## hexagonal CdSnS2(11-20) surface (space group P6_3mc, no. 186), slab thickness = 6.0 Å
hybrid DFT (HSE06) results
calculated band gap: 2.52 eV

## monoclinic CuSbS2 (copper antimony disulphide) (space group C2/c, no. 15), (001) surface plane, slab thickness = 5.3 Å
MS-B86bl results
electron affinity: 4.22 eV
expt.: CuSbS2 (Pnma): electron affinity 3.43 eV (XPS)

## monoclinic Sc3Cd2InO8 (space group Cm, no. 8), Ga on the Cd site (site 2 of 2), 25% Ga substitution
TASK results
calculated widest gap near the Fermi level: 3.067 eV
calculated gap between filled and empty levels: 0.000 eV

## tetragonal Pb3SnSe2Te2 (space group P4mm, no. 99), In on the Sn site, substitution level 1/4
hybrid DFT (HSE06) results
calculated gap between filled and empty levels: 0.000 eV

## tetragonal NpPd2Si2 (space group I4/mmm, no. 139), Ge on the Si site, substitution level 1/10
DFT-PBEsol results
remark: not the ground state
substitution energy: 0.44 eV

## hexagonal LaPt2Ni3 (space group P6/mmm, no. 191)
hybrid DFT (HSE06) results
remark: doubtful
volume: 16.7 Å³/atom

## tetragonal Rh4Ni (space group I4/mmm, no. 139), neutral C interstitial, 25 atoms/cell
DFT (r2SCAN) results
largest shift of a host atom: 0.179 Å

## orthorhombic Au2Ag(100) surface (space group Cmcm, no. 63), slab thickness = 8.2 Å
hybrid DFT (HSE06) results
density of states within about 0.2 eV of the Fermi level: 0.254 states/eV per atom

## tetragonal HfFeGe(001) surface (space group I4/mmm, no. 139), slab thickness = 19.7 Å
BEEF-vdW results
net moment: 0.66 μB/atom

## rhombohedral Zr2WTi2C5 (space group R3m, no. 160)
DFT (r2SCAN) results
density of states within about 0.4 eV of the Fermi level: 0.235 states/eV per atom

## tetragonal Co4Ru3Ni (space group P-4m2, no. 115)
DFT-PBEsol results
net moment: 0.48 μB/atom

## monoclinic LaYCrN4(100) surface (space group P2_1/m, no. 11), slab thickness = 10.5 Å
DFT-PBEsol results
surface energy: 1.25 J/m2

## Nb3In (space group Pm-3n), Ga substituting for Nb, 1 in 24
DFT (r2SCAN) results
density of states within about 0.4 eV of the Fermi level: 1.018 states/eV per atom

## matlockite-type BaFI (space group P4/nmm), (100) surface, 13.8 Å film
DFT-PBEsol results
ionization energy: 5.18 eV

## monoclinic CdHg2S3 (space group Cc, no. 9)
hybrid DFT (HSE06) results
energy of formation: -0.43 eV/atom

## tetragonal Al5P4Sb(100) surface (space group I-4, no. 82), slab thickness = 17.7 Å
hybrid DFT (HSE06) results
calculated smallest direct gap: 1.709 eV

## ZrTiWSi2 (space group Cmmm)
OFR2 results
energy of formation: -0.68 eV/atom

## orthorhombic potassium cyanide(001) surface (space group Pmmn, no. 59), slab thickness = 10.5 Å
DFT-PBEsol results
electron affinity: 1.76 eV

## monoclinic Sc4ZnPt7 (space group C2, no. 5), long dopant–dopant distance
rev-vdW-DF2 results
density of states within about 0.4 eV of the Fermi level: 0.348 states/eV per atom

## rhombohedral InBP2(11-20) surface (space group R3m, no. 160), slab thickness = 9.1 Å
DFT (r2SCAN) results
electron affinity: 4.25 eV

## orthorhombic Pt5Ni2Si (space group Pbam, no. 55), neutral Si-on-Ni antisite, 32 atoms/cell
r2SCAN+rVV10 results
density of states within about 0.4 eV of the Fermi level: 0.669 states/eV per atom
spin polarisation near the Fermi level: -45.01 %
net spin moment of the cell: 8.734 μB
largest spin moment on one atom: 1.044 μB

## monoclinic In7P4As3 (space group Cm, no. 8)
DFT-PBEsol results
shear modulus (Hill average): 29.68 GPa
Young's modulus (Hill average): 76.77 GPa
Poisson's ratio (Hill average): 0.293
Vickers hardness (empirical estimate): 4.482 GPa

## hexagonal Hf2S (dihafnium sulfide) (space group P6_3/mmc, no. 194), In on the Hf site, substitution level 1/16
MACE-MPA-0 (machine-learned potential) results
substitution energy: 1.22 eV

## tetragonal FeCo4Ni4 (space group I4/mmm, no. 139)
rev-vdW-DF2 results
remark: doubtful: it includes the strain energy of another functional's geometry
energy of formation: -0.01 eV/atom